First-principles data

WC run on Ti₂TaCo₃ [No. 123] finished: density of states within about 0.2 eV of the Fermi energy = 0.926 states/eV per atom
rMS-RPBEl run on YZrP2 [R-3m] finished: density of states within about 0.2 eV of the Fermi energy = 0.374 states/eV per atom, Fermi-surface average of v_F = 6.496 10⁵ m/s
r2SCAN run on La₃Pt₂CuIn₃ (10-10) [No. 189], film thickness 13.3 Å finished: density of states within about 0.2 eV of the Fermi energy = 0.681 states/eV per atom
HSE06 run on CrMn₂Si [No. 225] finished: density of states within about 0.2 eV of the Fermi energy = 0.205 states/eV per atom, Fermi-surface average of v_F = 2.031 10⁵ m/s
HSEsol run on HfRuSi (010) [No. 62], film thickness 4.0 Å finished: density of states within about 0.2 eV of the Fermi energy = 0.704 states/eV per atom
r2SCAN+SOC run on LaZn₂GaGe (010) [No. 44], film thickness 6.4 Å (remark: doubtful) finished: density of states within about 0.2 eV of the Fermi energy = 0.529 states/eV per atom
r2SCAN+D3(BJ) run on TiTe [P4/nmm], sheet, 2 layers finished: density of states within about 0.2 eV of the Fermi energy = 0.750 states/eV per atom
r2SCAN+rVV10 run on LaRuCo₂ (11-20) [No. 160], film thickness 8.3 Å finished: density of states within about 0.2 eV of the Fermi energy = 0.697 states/eV per atom, degree of spin polarisation around E_F = -33.26 %, largest atomic spin magnetic moment = 2.070 Bohr magnetons